Calculated properties

Crystal & Symmetry & Method & Computed E_gap [eV] \\
\hline
C51O & R3 & HSE06 & 1.67 \\